First-principles data

MACE-MPA-0 (machine-learned potential) run on B4CoCr6Fe (No. 38) finished: transverse sound velocity vt of the polycrystalline aggregate = 4.614 km s⁻¹, Debye temperature from elastic constants = 727.3 K
EAM (force field) run on CoAg2Ni6Cu6 (Fmm2) finished: transverse sound velocity vt of the polycrystalline aggregate = 2.195 km s⁻¹, Debye temperature from elastic constants = 317.9 K
WC run on Ca2MgS3 (No. 71) finished: transverse sound velocity vt of the polycrystalline aggregate = 4.070 km s⁻¹, Debye temperature from elastic constants = 486.7 K
PET-MAD-S 1.6 (machine-learned potential) run on Ir2Ti3V6Zr (No. 160) finished: transverse sound velocity vt of the polycrystalline aggregate = 2.611 km s⁻¹, Debye temperature from elastic constants = 350.1 K
PET-MAD-S 1.6 (machine-learned potential) run on Bi2InPd4Sb (No. 44) finished: transverse sound velocity vt of the polycrystalline aggregate = 1.319 km s⁻¹, Debye temperature from elastic constants = 160.0 K
PET-MAD-S 1.6 (machine-learned potential) run on Br3ClI2Rb2Te (No. 8) finished: transverse sound velocity vt of the polycrystalline aggregate = 1.049 km s⁻¹, Debye temperature from elastic constants = 103.9 K
PBEsol run on InAl3P3As (Pm) finished: transverse sound velocity vt of the polycrystalline aggregate = 3.390 km s⁻¹, Debye temperature from elastic constants = 400.4 K
PBEsol run on Ba6MgPbO2 (Fm-3m) finished: transverse sound velocity vt of the polycrystalline aggregate = 1.693 km s⁻¹, Debye temperature from elastic constants = 176.6 K